DFT results

InAl2GaP3As (Pm) | r2SCAN (remark: doubtful: two programs disagree under PBEsol) | CBM effective mass: 0.33 m0
AgZnVO4 (I-4) | HISS | CBM effective mass: 1.48 m0